According to r2SCAN meta-GGA, tetragonal YZnBC (P4/nmm, No. 129) has a computed E_gap of 0.00 eV.
According to DFT (PBEsol), hexagonal NaCaAt3 (P6_3/mmc, No. 194) has a computed minimum direct band gap of 1.526 eV.
When unstrained WO3 (P21/c) is measured, the smallest direct gap is 3.5 eV (direct optical gap, photoelectrochemical). At the TASK level, cubic tungsten trioxide ([001]–[110] shear strain: +2.25%) shows a computed minimum direct band gap of 2.389 eV.
According to DFT (PBEsol), orthorhombic Mn2CoSn3 (Cmmm, No. 65) has a DOS near E_F (about ±0.2 eV) of 0.704 states/eV per atom, a spin polarization near the Fermi level of -51.97 %, a G_Hill of 61.19 GPa, an E_Hill of 157.6 GPa, a largest local magnetic moment (spin contribution) of 2.246 μ_B and a Poisson's ratio (Hill) of 0.288.
At the HSE06 hybrid DFT level, half-Heusler TiIrAs (+0.5% biaxial strain parallel to (001)) shows a computed minimum direct band gap of 1.501 eV.
At the r2SCAN+D3(BJ)-ATM level, triclinic ZrAuCl6 (P-1, No. 2) (-3% biaxial strain parallel to (010)) shows a DOS near E_F (about ±0.2 eV) of 0.571 states/eV per atom, an E(ε) − E(0) of 10.81 meV/atom and an average in-plane stress (σ_xx + σ_yy)/2 (tensile > 0) of -2.350 GPa.
According to DFT-LDA, tetragonal ordered Hf0.5Ti0.5Ru (P4/mmm, No. 123) has a volume of 15.0 A^3/atom.
At the DFT (PBEsol) level, tetragonal ordered In0.25Al0.75As (I-42m, No. 121) shows a highest Gamma-point phonon wavenumber of the calculated cell of 366.0 cm⁻¹.
According to r2SCANh, triclinic Ba2Sr2Ti2Te7Se (P1, No. 1) (6 GPa) has a computed minimum direct band gap of 1.206 eV.
At the PET-OMAD-S (machine-learned potential) level, orthorhombic WMoRuPt (Pmmm, No. 47) shows a volume of 14.7 A^3/atom.
According to r2SCAN meta-GGA, tetragonal LaCr2Si2C (P4/mmm, No. 123) (+1% uniaxial deformation along [001], cell otherwise fixed) has a DOS near E_F (about ±0.2 eV) of 0.574 states/eV per atom, an E(ε) − E(0) of 1.229 meV/atom and a stress along the uniaxial loading direction (positive for tension) of 2.617 GPa.
According to HSE06 hybrid DFT, Ga3AlP2Sb2 (R3m) has a computed minimum direct band gap of 0.309 eV.
According to DFT-LDA, VW2N3 (R32) has a volume of 9.4 A^3/atom.
According to r2SCAN meta-GGA, monoclinic WP4 (C2/m, No. 12) has a DOS near E_F (about ±0.2 eV) of 0.282 states/eV per atom, a ħω_p (directional average) of 3.429 eV and a product of resistivity and electron mean free path, averaged over directions of 22.44 10⁻¹⁶ Ω m².
According to PET-OMAD-S (machine-learned potential), rhombohedral Cd4SnSe3Te2 (R3m, No. 160) (cell parameters taken from Pb4SnSe3Te2) (remark: doubtful: a control may not isolate what it is meant to, or may not be quite as described) has a lowest zone-center optical phonon frequency (negative if imaginary) of -39.61 cm⁻¹.
According to PET-MAD-S 1.6 (machine-learned potential), tetragonal PtCuAl6 (P4/mmm, No. 123) has a second-order elastic constant C44 of 40.02 GPa, a Poisson's ratio (Hill) of 0.314, a v_L (polycrystal) of 5.508 km/s, a transverse wave speed c_T in a polycrystalline solid of 2.868 km/s and a Debye temperature Θ_D from the average sound velocity of 391.9 K.
According to GLLB-SC, tetragonal Ga2BAs3 (I-4m2, No. 119) (under biaxial strain of +3% in the (001) plane, other dimensions fixed) has a computed E_gap of 0.67 eV.
At the DFT (PBEsol) level, Sc2InAlN4 (P2/m) (remark: without LO-TO splitting) shows a highest phonon wavenumber at q = 0 (without LO–TO splitting) of 677 cm⁻¹.
According to PET-MAD-S 1.6 (machine-learned potential), tetragonal Li2NaZnF6 (I4/m, No. 87) has a volume of 11.9 A^3/atom.
According to BEEF-vdW, cubic ScNiCuZn (F-43m, No. 216) has a volume of 14.6 A^3/atom.
According to DFT (PBEsol), monoclinic K2Na2PbO4 (C2/m, No. 12) has a lowest zone-center optical phonon frequency (negative if imaginary) of 93.10 cm⁻¹.
According to PET-OMAD-S (machine-learned potential), Ca6SnO8 (Fm-3m) has a lowest zone-center optical phonon frequency (negative if imaginary) of 124.7 cm⁻¹, a κ_l,avg (300 K) of 6.921 W m-1 K-1 and an isotropic average of the lattice thermal conductivity tensor at 300 K in the absence of isotopic disorder of 6.997 W m-1 K-1.
According to WC, tetragonal TaNiIr2 (I-4m2, No. 119) has a DOS near E_F (about ±0.2 eV) of 1.195 states/eV per atom and a Fermi-surface average of v_F of 2.018 10⁵ m/s.
According to DFT-LDA, LiYNiSi (F-43m) has an incompressibility of 113 GPa.
According to r2SCAN meta-GGA, rhombohedral In2Al5P3As4 (R3m, No. 160) (-4.5% uniaxial deformation along [0001], cell otherwise fixed) has a lowest zone-center optical phonon frequency (negative if imaginary) of 37.13 cm⁻¹, a direction-averaged optical dielectric constant of 8.316 and an isotropically averaged refractive index n(λ → ∞) of 2.884.
At the PBEsol+D3(BJ) level, trigonal SrCa2As2 (P-3m1, No. 164) (-2.4% biaxial strain parallel to (0001)) shows a direction-averaged optical dielectric constant of 7.371, an isotropically averaged refractive index n(λ → ∞) of 2.715 and a birefringence (n_e − n_o) of 0.083.
At the r2SCAN meta-GGA level, Mg2Cd3S4Se (R3m) shows a volume of 25.0 A^3/atom.
According to r2SCAN+SOC, orthorhombic platinum monogermanide has a DOS near E_F (about ±0.4 eV) of 0.262 states/eV per atom.
According to rVV10, trigonal Sn2SSe2Te (P3m1, No. 156) has a second-order elastic constant C33 of 30.70 GPa, a second-order elastic constant C44 of 7.61 GPa and a Poisson's ratio (Hill) of 0.331.
According to LDA (VWN), tetragonal TiAl4 (I4/m, No. 87) has a DOS near E_F (about ±0.2 eV) of 0.656 states/eV per atom.
At the DFT-LDA level, monoclinic NaSbOCl4 (C2/m, No. 12) shows a volume of 21.2 A^3/atom.
At the N12 level, tetragonal Na2BaSrSb2 (P-4m2, No. 115) shows an effective mass of electrons of 0.18 m0.